We ran hybrid DFT (HSE06) on an O vacancy holding one H in amorphous In-Ga-Zn oxide (In:Ga:Zn = 2:1:3) (remark: a learned potential made the glass; not checked against measurements) and found that its standard deviation over sites of the reaction energy per H of filling the vacancy from H2 gas (charge 0 when empty and +1 when filled, Fermi level at the conduction band minimum) is 0.46 eV and its standard deviation over sites of the reaction energy per H of filling the vacancy from H2 gas (charge +2 when empty and +1 when filled, Fermi level at the conduction band minimum) is 0.44 eV.
When an O vacancy holding one H in amorphous InGaZnO4 is calculated with DFT (r2SCAN) (remark: a learned potential made the glass; not checked against measurements), the standard deviation over sites of the reaction energy per H of filling the vacancy from H2 gas (charge 0 when empty and +1 when filled, Fermi level at the conduction band minimum) is 0.32 eV and the standard deviation over sites of the reaction energy per H of filling the vacancy from H2 gas (charge +2 when empty and +1 when filled, Fermi level at the conduction band minimum) is 0.42 eV.
We ran DD-PBE0 on a single H trapped at an O vacancy in amorphous Ga–Zn–O with an Ga:Zn cation ratio of 1:1 (remark: a learned potential made the glass; not checked against measurements) and found that its standard deviation over sites of the reaction energy per H of filling the vacancy from H2 gas (charge 0 when empty and +1 when filled, Fermi level at the conduction band minimum) is 0.29 eV and its standard deviation over sites of the reaction energy per H of filling the vacancy from H2 gas (charge +2 when empty and +1 when filled, Fermi level at the conduction band minimum) is 0.58 eV.
We ran hybrid DFT (HSE06) on an O vacancy holding one H in amorphous In-Ga-Zn oxide (In:Ga:Zn = 10:1:1) (remark: a learned potential made the glass; not checked against measurements) and found that its standard deviation over sites of the reaction energy per H of filling the vacancy from H2 gas (charge 0 when empty and +1 when filled, Fermi level at the conduction band minimum) is 0.34 eV and its standard deviation over sites of the reaction energy per H of filling the vacancy from H2 gas (charge +2 when empty and +1 when filled, Fermi level at the conduction band minimum) is 0.35 eV.
We ran HSE06 (relaxed in HSE06) on one H atom captured in an O vacancy in a-InGaZnO_x (In:Ga:Zn = 3:1:1) (remark: a learned potential made the glass; not checked against measurements) and found that its standard deviation over sites of the reaction energy per H of filling the vacancy from H2 gas (charge 0 when empty and +1 when filled, Fermi level at the conduction band minimum) is 0.42 eV and its standard deviation over sites of the reaction energy per H of filling the vacancy from H2 gas (charge +2 when empty and +1 when filled, Fermi level at the conduction band minimum) is 0.43 eV.
When one H atom captured in an O vacancy in a-InSnZnO_x (In:Sn:Zn = 3:1:2) is calculated with DFT (r2SCAN) (remark: a learned potential made the glass; not checked against measurements), the standard deviation over sites of the reaction energy per H of filling the vacancy from H2 gas (charge 0 when empty and +1 when filled, Fermi level at the conduction band minimum) is 0.38 eV and the standard deviation over sites of the reaction energy per H of filling the vacancy from H2 gas (charge +2 when empty and +1 when filled, Fermi level at the conduction band minimum) is 0.43 eV.
When a single H trapped at an O vacancy in amorphous In–Ga–O with an In:Ga cation ratio of 1:2 is calculated with DD-PBE0 (remark: a learned potential made the glass; not checked against measurements), the standard deviation over sites of the reaction energy per H of filling the vacancy from H2 gas (charge 0 when empty and +1 when filled, Fermi level at the conduction band minimum) is 0.36 eV and the standard deviation over sites of the reaction energy per H of filling the vacancy from H2 gas (charge +2 when empty and +1 when filled, Fermi level at the conduction band minimum) is 0.62 eV.
We ran DFT (r2SCAN) on an O vacancy occupied by two H in amorphous Ga-Zn oxide with Ga:Zn = 5:1 (remark: a learned potential made the glass; not checked against measurements) and found that its standard deviation over sites of the reaction energy per H of filling the vacancy from H2 gas (charge 0 when empty and 0 when filled, Fermi level at the conduction band minimum) is 0.30 eV and its standard deviation over sites of the reaction energy per H of filling the vacancy from H2 gas (charge +2 when empty and 0 when filled, Fermi level at the conduction band minimum) is 0.28 eV.
When an O vacancy occupied by two H in amorphous In-Ga oxide with In:Ga = 1:1 is calculated with HISS (remark: a learned potential made the glass; not checked against measurements), the standard deviation over sites of the reaction energy per H of filling the vacancy from H2 gas (charge 0 when empty and 0 when filled, Fermi level at the conduction band minimum) is 0.20 eV and the standard deviation over sites of the reaction energy per H of filling the vacancy from H2 gas (charge +2 when empty and 0 when filled, Fermi level at the conduction band minimum) is 0.43 eV.
When an O vacancy occupied by two H in amorphous In-Zn oxide with In:Zn = 1:3 is calculated with HSE06 (relaxed in HSE06) (remark: a learned potential made the glass; not checked against measurements), the standard deviation over sites of the reaction energy per H of filling the vacancy from H2 gas (charge 0 when empty and 0 when filled, Fermi level at the conduction band minimum) is 0.24 eV and the standard deviation over sites of the reaction energy per H of filling the vacancy from H2 gas (charge +2 when empty and 0 when filled, Fermi level at the conduction band minimum) is 0.34 eV.
When one H atom captured in an O vacancy in a-InGaZnO_x (In:Ga:Zn = 1:2:1) is calculated with hybrid DFT (HSE06) (remark: a learned potential made the glass; not checked against measurements), the standard deviation over sites of the reaction energy per H of filling the vacancy from H2 gas (charge 0 when empty and +1 when filled, Fermi level at the conduction band minimum) is 0.33 eV and the standard deviation over sites of the reaction energy per H of filling the vacancy from H2 gas (charge +2 when empty and +1 when filled, Fermi level at the conduction band minimum) is 0.53 eV.
We ran DD-PBE0 on one H atom captured in an O vacancy in a-InGaZnO_x (In:Ga:Zn = 5:1:3) (remark: a learned potential made the glass; not checked against measurements) and found that its standard deviation over sites of the reaction energy per H of filling the vacancy from H2 gas (charge 0 when empty and +1 when filled, Fermi level at the conduction band minimum) is 0.33 eV and its standard deviation over sites of the reaction energy per H of filling the vacancy from H2 gas (charge +2 when empty and +1 when filled, Fermi level at the conduction band minimum) is 0.27 eV.
When one H atom captured in an O vacancy in a-InGaZnO_x (In:Ga:Zn = 2:1:1) is calculated with DFT (r2SCAN) (remark: a learned potential made the glass; not checked against measurements), the standard deviation over sites of the reaction energy per H of filling the vacancy from H2 gas (charge 0 when empty and +1 when filled, Fermi level at the conduction band minimum) is 0.29 eV and the standard deviation over sites of the reaction energy per H of filling the vacancy from H2 gas (charge +2 when empty and +1 when filled, Fermi level at the conduction band minimum) is 0.38 eV.
When an O vacancy holding two H in amorphous In-Ga-Zn oxide (In:Ga:Zn = 3:2:1) is calculated with HISS (remark: a learned potential made the glass; not checked against measurements), the standard deviation over sites of the reaction energy per H of filling the vacancy from H2 gas (charge 0 when empty and 0 when filled, Fermi level at the conduction band minimum) is 0.27 eV and the standard deviation over sites of the reaction energy per H of filling the vacancy from H2 gas (charge +2 when empty and 0 when filled, Fermi level at the conduction band minimum) is 0.30 eV.
We ran DD-PBE0 on one H atom captured in an O vacancy in a-InGaZnO_x (In:Ga:Zn = 1:1:2) (remark: a learned potential made the glass; not checked against measurements) and found that its standard deviation over sites of the reaction energy per H of filling the vacancy from H2 gas (charge 0 when empty and +1 when filled, Fermi level at the conduction band minimum) is 0.35 eV and its standard deviation over sites of the reaction energy per H of filling the vacancy from H2 gas (charge +2 when empty and +1 when filled, Fermi level at the conduction band minimum) is 0.48 eV.
When one H atom captured in an O vacancy in a-InGaZnO_x (In:Ga:Zn = 1:4:1) is calculated with hybrid DFT (HSE06) (remark: a learned potential made the glass; not checked against measurements), the standard deviation over sites of the reaction energy per H of filling the vacancy from H2 gas (charge 0 when empty and +1 when filled, Fermi level at the conduction band minimum) is 0.38 eV and the standard deviation over sites of the reaction energy per H of filling the vacancy from H2 gas (charge +2 when empty and +1 when filled, Fermi level at the conduction band minimum) is 0.40 eV.
We ran DD-PBE0 on an O vacancy holding two H in amorphous In-Ga oxide (In:Ga = 3:1) (remark: a learned potential made the glass; not checked against measurements) and found that its standard deviation over sites of the reaction energy per H of filling the vacancy from H2 gas (charge 0 when empty and 0 when filled, Fermi level at the conduction band minimum) is 0.09 eV and its standard deviation over sites of the reaction energy per H of filling the vacancy from H2 gas (charge +2 when empty and 0 when filled, Fermi level at the conduction band minimum) is 0.33 eV.
When an O vacancy holding one H in amorphous In-Zn oxide (In:Zn = 1:5) is calculated with DFT (r2SCAN) (remark: a learned potential made the glass; not checked against measurements), the standard deviation over sites of the reaction energy per H of filling the vacancy from H2 gas (charge 0 when empty and +1 when filled, Fermi level at the conduction band minimum) is 0.27 eV and the standard deviation over sites of the reaction energy per H of filling the vacancy from H2 gas (charge +2 when empty and +1 when filled, Fermi level at the conduction band minimum) is 0.42 eV.
We ran hybrid DFT (HSE06) on an O vacancy holding two H in amorphous In-Ga-Zn oxide (In:Ga:Zn = 3:1:2) (remark: a learned potential made the glass; not checked against measurements) and found that its standard deviation over sites of the reaction energy per H of filling the vacancy from H2 gas (charge 0 when empty and 0 when filled, Fermi level at the conduction band minimum) is 0.26 eV and its standard deviation over sites of the reaction energy per H of filling the vacancy from H2 gas (charge +2 when empty and 0 when filled, Fermi level at the conduction band minimum) is 0.24 eV.
When an O vacancy holding one H in amorphous In-Zn oxide (In:Zn = 1:1) is calculated with HISS (remark: a learned potential made the glass; not checked against measurements), the standard deviation over sites of the reaction energy per H of filling the vacancy from H2 gas (charge 0 when empty and +1 when filled, Fermi level at the conduction band minimum) is 0.37 eV and the standard deviation over sites of the reaction energy per H of filling the vacancy from H2 gas (charge +2 when empty and +1 when filled, Fermi level at the conduction band minimum) is 0.42 eV.
When a single H trapped at an O vacancy in amorphous In–Zn–O with an In:Zn cation ratio of 1:2 is calculated with HSE06 (relaxed in HSE06) (remark: a learned potential made the glass; not checked against measurements), the standard deviation over sites of the reaction energy per H of filling the vacancy from H2 gas (charge 0 when empty and +1 when filled, Fermi level at the conduction band minimum) is 0.35 eV and the standard deviation over sites of the reaction energy per H of filling the vacancy from H2 gas (charge +2 when empty and +1 when filled, Fermi level at the conduction band minimum) is 0.42 eV.
When an O vacancy holding two H in amorphous In-Ga oxide (In:Ga = 2:1) is calculated with DFT (r2SCAN) (remark: a learned potential made the glass; not checked against measurements; only 4 of 8 sites gave a value), the standard deviation over sites of the reaction energy per H of filling the vacancy from H2 gas (charge 0 when empty and 0 when filled, Fermi level at the conduction band minimum) is 0.16 eV and the standard deviation over sites of the reaction energy per H of filling the vacancy from H2 gas (charge +2 when empty and 0 when filled, Fermi level at the conduction band minimum) is 0.16 eV.
When an O vacancy holding two H in amorphous In-Ga-Zn oxide (In:Ga:Zn = 4:2:3) is calculated with HISS (remark: a learned potential made the glass; not checked against measurements), the standard deviation over sites of the reaction energy per H of filling the vacancy from H2 gas (charge 0 when empty and 0 when filled, Fermi level at the conduction band minimum) is 0.17 eV and the standard deviation over sites of the reaction energy per H of filling the vacancy from H2 gas (charge +2 when empty and 0 when filled, Fermi level at the conduction band minimum) is 0.24 eV.
When an O vacancy occupied by two H in amorphous In-Ga oxide with In:Ga = 1:5 is calculated with DFT (r2SCAN) (remark: a learned potential made the glass; not checked against measurements), the standard deviation over sites of the reaction energy per H of filling the vacancy from H2 gas (charge 0 when empty and 0 when filled, Fermi level at the conduction band minimum) is 0.10 eV and the standard deviation over sites of the reaction energy per H of filling the vacancy from H2 gas (charge +2 when empty and 0 when filled, Fermi level at the conduction band minimum) is 0.40 eV.
We ran HISS on one H atom captured in an O vacancy in a-InGaZnO_x (In:Ga:Zn = 5:1:6) (remark: a learned potential made the glass; not checked against measurements) and found that its standard deviation over sites of the reaction energy per H of filling the vacancy from H2 gas (charge 0 when empty and +1 when filled, Fermi level at the conduction band minimum) is 0.40 eV and its standard deviation over sites of the reaction energy per H of filling the vacancy from H2 gas (charge +2 when empty and +1 when filled, Fermi level at the conduction band minimum) is 0.54 eV.